DFT results

Mn2Fe2Co [#166], (10-11) slab, thickness t = 6.3 Å | PBEsol+DMFT | largest long-lived d-shell local moment in the paramagnetic state 2.754 Bohr magnetons | largest instantaneous d-shell magnetic moment 3.171 Bohr magnetons
FePdSb4 [P21/c] | DFT (r2SCAN) | smallest interatomic separation 2.492 Å
Ti2VGe2 [#127], (100) slab, thickness t = 13.1 Å | DFT-PBEsol | electronic density of states near the Fermi level (within about 0.2 eV) 0.726 states/eV per atom | near-EF spin polarization -9.94 % | largest on-site spin moment 1.154 Bohr magnetons
Pd8SbP2 [C2/m], (100) surface, 10.6 Å film | DFT-PBEsol (remark: doubtful: this method may have relaxed the cell to another structure than the given one) | surface energy per unit area 1.33 J/m²
Ba2SrWO6 [#12], (010) slab, thickness t = 6.0 Å | DFT-PBEsol | electron affinity (EA) 1.93 eV
PaO2 [#225], (110) slab, thickness t = 9.5 Å | r²SCAN+D4 | electronic density of states near the Fermi level (within about 0.2 eV) 1.135 states/eV per atom
Mg3La4 [#10], neutral La on the Mg site, 28-atom cell, Mg-rich growth conditions | PET-OMAD-S (machine-learned potential) | defect formation energy 0.36 eV
Sr2Ag2ZrS5 [#12] | PET-MAD-S 1.6 (machine-learned potential) | polycrystalline shear modulus in the Voigt-Reuss-Hill approximation 29.96 GPa | Hill-averaged Young's modulus 77.95 GPa | Voigt-Reuss-Hill Poisson ratio ν_VRH 0.301 | polycrystalline longitudinal elastic wave velocity vl 4.719 km/s | aggregate shear-wave velocity VS 2.518 km/s | Debye temperature from elastic constants 296.3 K
Sr3Zn6Ga3PbGe2 [#42] | PET-OMAD-S (machine-learned potential) | aggregate shear-wave velocity VS 2.158 km/s | Debye temperature from elastic constants 260.8 K
GeS2 [#137], Mn substituting for Ge, substituted fraction x = 1/8 | r²SCAN+D3(BJ) | total spin magnetic moment of the cell 3.002 Bohr magnetons | largest on-site spin moment 3.513 Bohr magnetons
Rb2PdH4 [#139], (100) slab, thickness t = 12.0 Å | DFT-PBEsol | surface energy per unit area 0.22 J/m²
ZrTi2Co2Si3 [#63] | BEEF-vdW | electronic density of states near the Fermi level (within about 0.4 eV) 0.795 states/eV per atom